Compound & Case & Method & Formed Al-N bond length in the final state (FS) [angstrom] \\
\hline
AlN(10-10) surface with every top-layer Al capped by one NH2 and every top-layer N capped by one H & reaction N-AlMe2* + NH3 → N-AlMe(NH2)* + CH4 (co-reactant's ligand exchange; following N-H* + AlMe3 → N-AlMe2* + CH4; the grafted Al is bonded to one N and one NH2 of the surface), lateral cell area of 0.93 nm² & r2SCAN+rVV10 & 1.80 \\